{"compound": "GdCrO3", "space_group": "Pnma", "method": "r²SCAN (on a learned potential's structures, which DFT didn't relax again where its forces were small, with any size correction from that potential's own relaxations)", "remark": "here with no correction for the supercell's size", "migration barrier for O by vacancies along the easiest path [eV]": 0.95}
{"compound": "Sc2In4O9", "space_group": "P-3c1", "method": "r²SCAN (on a learned potential's structures, which DFT didn't relax again where its forces were small, with any size correction from that potential's own relaxations)", "migration barrier for O by vacancies along the easiest path [eV]": 0.84}
{"compound": "orthorhombic lanthanum dysprosium oxide", "space_group": "Pnma, no. 62", "method": "r²SCAN (on a learned potential's structures, which DFT didn't relax again where its forces were small, with any size correction from that potential's own relaxations)", "migration barrier for O by vacancies along the easiest path [eV]": 0.51}
{"compound": "rhombohedral tricalcium tungstate", "space_group": "R-3, no. 148", "method": "r²SCAN+U (on a learned potential's structures, which DFT didn't relax again where its forces were small, with any size correction from that potential's own relaxations)", "remark": "here with no correction for the supercell's size", "migration barrier for O by vacancies along the easiest path [eV]": 1.70}
{"compound": "hexagonal perovskite Ta4Ba5O15", "method": "r²SCAN (on a learned potential's structures, which DFT didn't relax again where its forces were small, with any size correction from that potential's own relaxations)", "migration barrier for O by vacancies along the easiest path [eV]": 1.33}
{"compound": "monoclinic Co3Mg2O8", "space_group": "C2/m, no. 12", "method": "r²SCAN (on a learned potential's structures, which DFT didn't relax again where its forces were small, with any size correction from that potential's own relaxations)", "remark": "here with no correction for the supercell's size", "migration barrier for O by vacancies along the easiest path [eV]": 1.28}
{"compound": "monoclinic Sn3Ba2O8", "space_group": "C2/m, no. 12", "method": "r²SCAN (on a learned potential's structures, which DFT didn't relax again where its forces were small, with any size correction from that potential's own relaxations)", "migration barrier for O by vacancies along the easiest path [eV]": 0.68}
{"compound": "orthorhombic Bi2Ag4O5", "space_group": "Pnna, no. 52", "method": "r²SCAN (on a learned potential's structures, which DFT didn't relax again where its forces were small, with any size correction from that potential's own relaxations)", "migration barrier for O by vacancies along the easiest path [eV]": 0.47}